* Hf$_{2}$CoIn (space group No. 12): r²SCAN states at the Fermi level per eV per atom of its element (Hf 5d) 0.75, states at the Fermi level per eV per atom of its element (Co 3d) 0.80, states at the Fermi level per eV per atom of its element (In 5s) 0.053, states at the Fermi level per eV per atom of its element (In 5p) 0.41
* LaNiPdGe$_{2}$ (space group No. 129): r²SCAN states at the Fermi level per eV per atom of its element (La 5d) 0.68, states at the Fermi level per eV per atom of its element (La 4f) 0.086, states at the Fermi level per eV per atom of its element (Ni 3d) 0.51, states at the Fermi level per eV per atom of its element (Pd 4d) 0.43, states at the Fermi level per eV per atom of its element (Ge 4s) 0.043, states at the Fermi level per eV per atom of its element (Ge 4p) 0.44
* Ta$_{6}$PtSb (space group No. 200): r²SCAN electrons per atom (filled shells, Ta 5d) 4.1, band centre from the Fermi level (filled shells, Ta 5d) -2.36 eV, electrons per atom (filled shells, Pt 5d) 8.7, band centre from the Fermi level (filled shells, Pt 5d) -4.34 eV, electrons per atom (filled shells, Sb 5s) 1.4, band centre from the Fermi level (filled shells, Sb 5s) -11.24 eV
* SrCaV(PO$_{4}$)$_{2}$ (space group No. 2): r2SCAN+U elastic constant (C44) 51.5 GPa, elastic constant (C55) 42.6 GPa, elastic constant (C66) 34.4 GPa, elastic constant (C14) 17.1 GPa, elastic constant (C15) 13.0 GPa, elastic constant (C16) 6.7 GPa
* Ag2Au3Al2 (space group C2/m): r²SCAN states at Fermi level with spin-orbit coupling 0.26 per eV per atom
* Ba$_{3}$CoN$_{3}$ (space group No. 176): r²SCAN mean Bader basin volume (Ba) 29.9 Å³, mean Bader basin volume (Co) 14.7 Å³, mean Bader basin volume (N) 18.4 Å³
* Sr$_{9}$Ni$_{7}$O$_{21}$ (space group No. 1): r2SCAN+U shifted to the HSE06 gap refractive index at 589 nm (at 11° from a) 2.34, refractive index at 589 nm (at 19° from b) 2.36, refractive index at 589 nm (perpendicular to the ab plane) 2.59
* HfTiZn$_{2}$ (space group No. 225): r²SCAN formation energy -0.2 eV/atom
* V4GeC2Sb (space group P-6m2): r²SCAN states at Fermi level with spin-orbit coupling 0.45 per eV per atom
* YBiO$_{4}$ (space group No. 88): GW (G₀W₀@r2SCAN) calculated band gap 2.6 eV
* ZnV3O7 (space group Pnma): r2SCAN+U bulk over shear modulus 2.13, longitudinal sound speed 5.67 km/s, transverse sound speed 3.05 km/s, mean sound speed 3.40 km/s, Debye temperature 440 K, minimum lattice thermal conductivity 1.2 W/(m K)
* Co$_{2}$RhGa$_{4}$ (space group No. 139): r²SCAN states at the Fermi level 0.37 per eV per atom